Task: estimate the HSE06 result for a Ga vacancy with added 3 H near the interface of Al2O3 on GaN(0001) (3.4 Å into the GaN from interface 1, the Ga face, (0001), of GaN against Al2O3) (remark: one site in one model; includes a wider rearrangement of the stack; this method missed its lab check).
Answer: E(+2/0) − EV, with EV of GaN 0.49 eV

Task: estimate the r2SCAN result for V_Ga near the SiO2/(1-100)-oriented GaN interface (0.6 Å into the GaN from interface 2, at a site bonded to 3 N + 1 O) (remark: one site in one model; one charge is only metastable; includes a wider rearrangement of the stack; not converged with the cell's size; the same calculation in HSE06 missed its lab check).
Answer: E(0/-1) − EV, with EV of GaN 2.76 eV and E(0/-3) − EV, with EV of GaN 2.37 eV

Q: What does TASK give for near-interface O vacancy in Al2SiO5/GaN(0001) (2.6 Å into the amorphous Al2SiO5 from interface 1, the Ga face, (0001), of GaN against Al2SiO5, at a site bonded to 2 Si) (remark: one site in one model; a metastable level in HSE06; a nearby site is lower; a lower state of another sort isn't counted; not converged with the cell's size; the same calculation in HSE06 missed its lab check)?
A: The E(+1/0) − EV, with EV of GaN is 1.51 eV.

Task: estimate the r2SCAN result for a Si dangling bond (backed by three N) after F addition, near the interface of Si3N4 on the polar faces of GaN (1.0 Å into the amorphous Si3N4 from interface 2, the N face, (000-1), of GaN against Si3N4) (remark: one site in one model; one charge is only metastable; the glass itself may hold the carrier; a lower structure may be missing; the carrier is trapped on other atoms nearby; the same calculation in HSE06 missed its lab check).
Answer: E(+1/0) − EV, with EV of GaN 0.23 eV

Q: What does r2SCAN give for interstitial H near the interface of HfO2 on GaN(0001) (3.9 Å into the amorphous HfO2 from interface 1, the Ga face, (0001), of GaN against HfO2, bonded to 1 O at charge +1, bonded to 3 Hf at charge -1) (remark: one site in one model; one charge is only metastable; the glass itself may hold the carrier; includes a wider rearrangement of the stack; its depth differs with its charge; the same calculation in HSE06 missed its lab check)?
A: The E(+1/-1) − EV, with EV of GaN is 3.18 eV.

Task: estimate the HSE06 result for Ga vacancy near the pseudomorphic Al0.5Ga0.5N/GaN(0001) interface (6.2 Å into the GaN from interface 1, the Ga face, (0001), of GaN against Al0.5Ga0.5N, at a site bonded to 4 N) (remark: one site in one model; a metastable level; the defect moves or rebonds away from this site; a broken-symmetry spin state; this method missed its lab check).
Answer: E(+2/+1) − EV, with EV of GaN 0.95 eV, conduction band minimum of GaN minus the (+2/+1) charge transition level 2.26 eV, E(+2/+1) − EV, with EV of Al0.5Ga0.5N 1.42 eV and conduction band minimum of Al0.5Ga0.5N minus the (+2/+1) charge transition level 2.73 eV

Task: estimate the r2SCAN result for Ga vacancy near the pseudomorphic Al0.25Ga0.75N/GaN(0001) interface (1.6 Å into the GaN from interface 2, the N face, (000-1), of GaN against Al0.25Ga0.75N, at a site bonded to 4 N) (remark: one site in one model; the same calculation in HSE06 missed its lab check).
Answer: E(0/-1) − EV, with EV of GaN 0.90 eV, E(-1/-2) − EV, with EV of GaN 1.33 eV and E(-2/-3) − EV, with EV of GaN 1.75 eV